| Formula | System | Theory | Remark | Result |
|---|---|---|---|---|
| TiN(111) with the next layer's N sites all occupied by O, H on one in three O, and the product of MoOCl4 reacting at O-H* to give O-MoOCl3* and HCl | reaction MoOCl3* + H2 → MoHOCl2* + HCl, 0.93 nm² cell | rev-vdW-DF2//r²SCAN+rVV10 | not checked against measurements; the precursor's own reaction is doubtful; the reference surface relaxed to a lower form | saddle-point energy relative to the isolated reactants 0.97 eV; reaction energy from the separated reactants to the adsorbed products 0.45 eV; reaction energy from the separated reactants to the separated products 0.88 eV; energy of desorption of the volatile product 0.43 eV |
| bare amorphous HfO2 surface | HfCl4 adsorbed on a full inhibitor layer of aniline (bound by aniline → C6H6N* + H*; 1.7 per nm²), 1.19 nm² cell | transition-state theory on HSE06-D3(BJ)//r²SCAN+rVV10 | not checked against measurements; one patch of a glass that a learned potential made; with estimated vibrations | k_B T² d ln k_des/dT for molecular desorption at 250 °C 2.54 eV; log10 of the molecular desorption rate constant in s⁻¹ at 150 °C -13.2; log10 of the molecular desorption rate constant in s⁻¹ at 250 °C -7.4; log10 of the molecular desorption rate constant in s⁻¹ at 350 °C -3.5 |
| clean (110) facet of W | reaction Y(MeCp)3 → C18H20Y* + H* (by C-H scission; Y(MeCp)3 = tris(methylcyclopentadienyl)yttrium) at a full inhibitor layer of aniline (bound by aniline → C6H6N* + ½ H2; 2.7 per nm²), less one molecule per cell,, 1.48 nm² cell, gas at 10 Pa | transition-state theory on rev-vdW-DF2//r²SCAN+rVV10 | not checked against measurements; an unconfirmed saddle; assumes that the H is carried off; with estimated vibrations | common logarithm of the net per-site reaction rate in s⁻¹ at 150 °C, competition from other reactions ignored 4.1; common logarithm of the net per-site reaction rate in s⁻¹ at 250 °C, competition from other reactions ignored 4.1; common logarithm of the net per-site reaction rate in s⁻¹ at 350 °C, competition from other reactions ignored 4.0 |
| α-cristobalite SiO2(101) with 4.9 NH2 per nm² | reaction Mo(CO)6 → MoC6O6(NH2)* (in which the surface's Si-N bond parts, with what it took from the surface in brackets), 1.63 nm² cell | rev-vdW-DF2//r²SCAN+rVV10 | not checked against measurements; the slab has a lower form; the surface is metastable, as it has a lower form | reaction energy from the separated reactants to the adsorbed products -0.31 eV |
| clean (100) facet of Cu | reaction Hf(NMe2)4 → Hf(NMe2)3* + NMe2* (Hf(NMe2)4 = tetrakis(dimethylamido)hafnium) at a full inhibitor layer of aniline (bound by aniline → C6H6N* + ½ H2; 3.9 per nm²), less one molecule per cell,, 1.01 nm² cell, gas at 10 Pa | transition-state theory on optB88-vdW//r²SCAN+rVV10 | not checked against measurements; the product can fall back, so it assumes a further step that takes 1 s; with estimated vibrations | common logarithm of the net per-site reaction rate in s⁻¹ at 150 °C, competition from other reactions ignored -14.1; common logarithm of the net per-site reaction rate in s⁻¹ at 250 °C, competition from other reactions ignored -14.9; common logarithm of the net per-site reaction rate in s⁻¹ at 350 °C, competition from other reactions ignored -15.4 |
| clean (0001) facet of Ru | triisobutylaluminium adsorbed on a full inhibitor layer of aniline (bound by aniline → C6H6N* + ½ H2; 1.9 per nm²), 1.57 nm² cell, gas at 10 Pa | transition-state theory on optB88-vdW//r²SCAN+rVV10 | not checked against measurements; with estimated vibrations | common logarithm of the fraction of sites occupied by the intact molecule at equilibrium at 250 °C, disregarding reactions 0.0 |
| bare Ru(0001) versus hydroxylated rutile SnO2(110), with 4.7 terminal OH and 4.7 bridging OH per nm² | initial uptake of bis(ethylcyclopentadienyl)ruthenium with no inhibitor, precursor at 10 Pa | transition-state theory on rev-vdW-DF2//r²SCAN+rVV10 (no better than guessing on published processes) | this method missed its lab check on sticking probabilities; first steps on ideal surfaces, not a film's selectivity; this approach missed its lab check on selectivity; uptake on Ru(0001) may be too high | base-10 logarithm of the uptake rate on Ru(0001) relative to SnO2 at 150 °C 18.3; base-10 logarithm of the uptake rate on Ru(0001) relative to SnO2 at 250 °C 15.6; base-10 logarithm of the uptake rate on Ru(0001) relative to SnO2 at 350 °C 13.7 |